{"formula": "Y2NiAl4Si2", "sg": "I4/mmm", "case": "neutral Y vacancy, 36-atom cell, from the pure elements", "xc": "r²SCAN+rVV10", "remark": "doubtful: it includes the strain energy of another functional's geometry", "E_form [eV]": 3.13}
{"formula": "Cr4SnSe8", "sg": "R-3m", "case": "point defect V_Cr^× (site 1 of 2), 26-atom cell, from the pure elements", "xc": "MACE-MPA-0 (machine-learned potential)", "remark": "doubtful", "E_form [eV]": 1.66}
{"formula": "ScPt7", "sg": "Fm-3m", "case": "point defect V_Pt^× (next to 10 Pt and 2 Sc), 32-atom cell, Pt-rich", "xc": "r²SCAN+D3(BJ)", "E_form [eV]": 1.42}
{"formula": "Mn4ZnGaC2", "sg": "P-6m2", "case": "point defect V_C^×, 32-atom cell, from the pure elements", "xc": "DFT (PBEsol)", "E_form [eV]": 1.62}
{"formula": "ScBiSb2Se6", "case": "point defect V_Sb^× (6-fold site) in a sheet, 20-atom cell, from the pure elements", "xc": "HSE06 hybrid DFT", "remark": "doubtful: it includes the strain energy of another functional's geometry", "E_form [eV]": 2.82}
{"formula": "GaAl5As6", "sg": "Pmm2", "case": "point defect V_Al^× (site 3 of 3), 24-atom cell, from the pure elements", "xc": "PET-OMAD-S (machine-learned potential)", "E_form [eV]": 3.73}
{"formula": "YNiCuSi2", "sg": "I-4m2", "case": "point defect V_Si^×, 25-atom cell, from the pure elements", "xc": "r2SCAN meta-GGA", "E_form [eV]": 2.86}
{"formula": "YW4O12", "sg": "I4/mmm", "case": "point defect W_i^×, 34-atom cell, from the pure elements", "xc": "HSE06 hybrid DFT", "remark": "doubtful: it includes the strain energy of another functional's geometry", "E_form [eV]": 5.80}